At the r2SCAN+U level, CrCaLiF6 (P312) shows an effective hole mass parallel to the ab plane of 36 m_0 and a hole effective mass along the c axis of 14 m_0. According to r2SCAN, the 99Ru Mössbauer spectrum of AgRu2Sc3 (P4/mmm) has a Ru isomer shift δ (vs. Ru metal) of -0.08 mm/s, an eQV_zz(Ru) of 0.31 mm/s, a principal EFG component Vzz at the Ru site of 4.00 ×10²¹ V/m² and a Ru-site field-gradient asymmetry parameter of 0.00. At the r2SCAN+rVV10 level, CrRbP2Se2S5 (C2) shows a splitting between the top valence band and the next same-spin band of 0.19 eV. According to r2SCAN+rVV10 shifted to the HSE06 gap, C3H7NO2S (P212121) has a long-wavelength limit of the optical refractive index n∞ of 1.67, a high-frequency relative permittivity of 2.78, a n(589 nm) of 1.69, an optical birefringence (λ → ∞) of 0.006, an optical anisotropy Δn (589 nm) of 0.004 and a Vd of 48.